## freestanding HfO2 membrane with (110) faces and 8 cation layers, derived from the polar oIII polymorph (Pca2_1), polar axis: c, supercell: 2x1, adsorbates: none
r2SCAN+rVV10 results
remark: not checked against measurements
mean cation Bader charge in cation layer 1 (counted from the surface, mean of both faces): 2.58 e
mean cation Bader charge in cation layer 2 (counted from the surface, mean of both faces): 2.65 e
mean cation Bader charge in cation layer 3 (counted from the surface, mean of both faces): 2.66 e
mean cation Bader charge in cation layer 4 (counted from the surface, mean of both faces): 2.66 e

## free-standing (010) slab of monoclinic (P21/c) ZrO2 with 6 cation layers, 1 NH3(ads) per side per cell, cell area 27 Å²
r2SCAN+rVV10 results
remark: not checked against measurements
mean cation Bader charge in cation layer 1 (counted from the surface, mean of both faces): 2.62 e
mean cation Bader charge in cation layer 2 (counted from the surface, mean of both faces): 2.67 e
mean cation Bader charge in cation layer 3 (counted from the surface, mean of both faces): 2.67 e

## free-standing (111) slab of monoclinic (P21/c) Hf0.5Zr0.5O2 with 5 cation layers, Hf/Zr alternating plane by plane, ε_xx = ε_yy = +1.5%, unpassivated
r2SCAN+rVV10 results
remark: not checked against measurements
mean cation Bader charge in cation layer 1 (counted from the surface, mean of both faces): 2.62 e
mean cation Bader charge in cation layer 2 (counted from the surface, mean of both faces): 2.67 e
mean cation Bader charge in cation layer 3 (counted from the surface, mean of both faces): 2.66 e